Computed values

Calculations on rhombohedral KNa<sub>4</sub>I<sub>5</sub> [#166] with r2SCAN meta-GGA yield a hole effective mass m<sub>h</sub>* harmonically averaged over directions of 0.976 m0.
Calculations on GaBr2I [C2/m] with MGGAC (remark: doubtful) yield a hole effective mass m<sub>h</sub>* harmonically averaged over directions of 3.811 m0.